tetragonal Co4 Fe1 Ni7 (No. 123); r2SCAN; modulus of rigidity (G) 96 GPa; modulus of elasticity in tension 252 GPa
Sr4Ir6O19 (I23), neutral O vacancy, O-rich; PBEsol; E_form 1.39 eV
(110) triclinic Ca1 Ge2 O5 surface (No. 2); r2SCAN+rVV10; electron affinity χ from a semilocal functional 3.74 eV; ionisation energy I at the semilocal level 7.26 eV
MgHf (P4/nmm); r2SCAN; net spin moment 0.00 Bohr magnetons per atom
orthorhombic P1 Pd3 Sn2 (No. 36); r2SCAN; bulk modulus B 118 GPa
monoclinic O1 Re1 Sc3 (No. 12); r2SCAN; calculated bandgap energy 0.00 eV
orthorhombic Nb1 W1 (No. 65); RPA on RPBE's orbitals, for r2SCAN+rVV10's lowest face; surface energy γ (RPA) 3.17 J/m²
cubic Cd1 O4 Sr3 (No. 221); G₀W₀@r2SCAN; one-shot GW band gap 2.09 eV
rhombohedral Ga1 Si1 Te1 (No. 166); r2SCAN+rVV10; E_form -0.25 eV per atom
beta-Ga2O3 (C2/m); derived from a search for surface states (r2SCAN); surface band gap as a percentage of the bulk gap at the semi-local level 98 %
(102) tetragonal Be1 Co2 surface (No. 139); r2SCAN; work function 4.88 eV
Y16Zr15SiO56 (R-3m); r2SCAN; density 5.41 g/cm3; decomposition energy ΔEd (compound minus competing phases) 64 meV/atom; cohesion energy 7.32 eV per atom